When fcc-Ir bicrystal with interstitial C at the asymmetric Σ27 (1 $\bar{4}$ 1)/($\bar{1}$1 $\bar{4}$ 5) interface, 35.4° misorientation (site 105 of 148, sorted from most to least stable with an ML potential, 1.06 solute atoms nm⁻²) is calculated with r2SCAN, the shortest C-Ir distance is 1.98 Å, the Bader charge of the C solute is -0.64 e and the Voronoi volume of the C solute is 8.8 Å³.